First-principles data

orthorhombic PdCo6Fe (Pmm2, orthorhombic) was studied in MACE-MPA-0 (machine-learned potential), where its bulk modulus K equals 177 GPa.
tetragonal MgC2 (P4_2/mnm, tetragonal) (+1.6% biaxial (001) strain at constant perpendicular cell length) was studied in LDA, where its strong-absorption onset (α = 10 μm⁻¹) equals 4.505 eV, its reflectance at 589 nm equals 15.72 %, its refractive index at 589 nm equals 2.314, its imaginary part of the refractive index at 589 nm equals 0.000, its refractive index at 193 nm equals 1.728 and its imaginary part of the refractive index at 193 nm equals 2.003.
Within r2SCAN+SOC, cubic Fe2HfGe (Fm-3m, cubic) (remark: doubtful) is found to have an electron effective mass of 1.24 m_e.
Within rVV10, C11H8BrN3O (P-1) (remark: doubtful) is found to have an orientationally averaged effective hole mass (harmonic average) of 2.432 m_e.
Cr3Fe (Pm-3n) was studied in PBEsol (remark: doubtful), where its bulk modulus K equals 288 GPa.
Al4Ru5 (I4/mmm) was studied in mBEEF (remark: doubtful), where its DOS within ~0.2 eV of EF equals 0.688 states/eV per atom.
orthorhombic MoTaAsP (Imm2, orthorhombic) (-0.75% axial strain in the [100] direction) was studied in PBEsol, where its V/N equals 16 Å³ per atom.
Within rVV10, monoclinic Nb5TaC3Te6 (Cm, monoclinic) is found to have a bulk modulus K of 57 GPa.
rhombohedral InAlSe3 (R3m, rhombohedral) was studied in HSE06+D3(BJ), where its calculated energy gap equals 2.1 eV.
monoclinic Ru2YLaCSi2 (Cm, monoclinic) was studied in PET-OMat-S (machine-learned potential), where its polycrystalline shear modulus in the Voigt-Reuss-Hill approximation equals 60.79 GPa, its VRH-averaged elastic modulus E equals 153.7 GPa, its νH equals 0.264, its vL (polycrystal) equals 5.355 km/s, its S-wave velocity of the polycrystalline material equals 3.032 km/s and its Debye temperature from elastic wave velocities equals 384.0 K.
monoclinic SnFBr (P2_1/m, monoclinic) was studied in LDA, where its calculated energy gap equals 2.0 eV.
tetragonal HgPt6Fe (P4/mmm, tetragonal) was studied in SevenNet-l3i5 (machine-learned potential), where its bulk modulus K equals 235 GPa.
Within r2SCAN+D3(BJ), TaNbW6S12Se4 (Imm2) (remark: doubtful: it includes the strain energy of another functional's geometry) is found to have a formation enthalpy of -0.9 eV atom⁻¹.
Within PBEsol, Cs2Rb2KCuSb2 (R-3m) (-1% biaxial strain in the (10-10) plane) is found to have an E_strained − E_unstrained of 0.760 meV per atom and a half-trace of the in-plane stress tensor (compression negative) of -0.279 GPa.
ScFe2AlO6 (P4/mmm) was studied in optPBE-vdW, where its net spin moment equals 0.5 μB per atom.
Within r2SCAN, orthorhombic Ni4PdCo3 (Pmm2, orthorhombic) is found to have a DOS within ~0.2 eV of EF of 0.971 states/eV per atom, a spin polarization near the Fermi level of -71.25 % and a largest atomic spin magnetic moment of 2.035 μ_B.
rhombohedral WTa3B3 (R3m, rhombohedral) (+0.75% axial strain in the [0001] direction) was studied in MACE-MPA-0 (machine-learned potential), where its E_strained − E_unstrained equals 0.303 meV per atom and its longitudinal stress in uniaxial tension (+) or compression (−) equals 1.019 GPa.
Within PET-OMat-S (machine-learned potential), orthorhombic Pd5Ni5Fe2 (Pmm2, orthorhombic) (Pmm2 ordering, 67% unlike pairs) is found to have a polycrystalline shear modulus in the Voigt-Reuss-Hill approximation of 72.81 GPa, a VRH-averaged elastic modulus E of 186.9 GPa, a total energy minus that of the Pmmm configuration in which 67% of pairs are unlike of 1.832 meV per atom, a νH of 0.283, a vL (polycrystal) of 4.908 km/s and a S-wave velocity of the polycrystalline material of 2.698 km/s.
Within MACE-MPA-0 (machine-learned potential), Y6HgIn5 (Cmmm) is found to have a polycrystalline shear modulus in the Voigt-Reuss-Hill approximation of 19.70 GPa, a VRH-averaged elastic modulus E of 53.24 GPa, a νH of 0.351, a vL (polycrystal) of 3.565 km/s, a S-wave velocity of the polycrystalline material of 1.708 km/s and a Debye temperature from elastic wave velocities of 191.1 K.
Within r2SCAN+rVV10, rhombohedral AlZnRh4Sc2 (R-3m, rhombohedral) is found to have a DOS within ~0.2 eV of EF of 0.311 states/eV per atom.
Within GW (G₀W₀@r2SCAN), tetragonal CaK2Br4 (I4/mmm, tetragonal) (constrained to the Rb2CaBr4 lattice) is found to have a calculated energy gap of 6.5 eV.
rhombohedral Zn2Mg3STe4 (R3m, rhombohedral) (constrained to the Cd3Zn2STe4 lattice) was studied in PBEsol, where its orientationally averaged effective hole mass (harmonic average) equals 0.310 m_e.
Within r2SCAN+D3(BJ), rhombohedral Pt2S3 (R-3m, rhombohedral) (under 1.5 GPa) is found to have a relative volume change of -2.988 %.
monoclinic Mn5Li7O12 (P2/m, monoclinic) was studied in PBEsol, where its a equals 4.860 Å, its length of lattice vector b equals 8.433 Å, its lattice parameter c equals 5.006 Å, its crystal density equals 4.407 g/cm3, its mean distance to the closest neighbouring atom equals 1.940 Å and its lattice angle β of the conventional cell equals 108.8 °.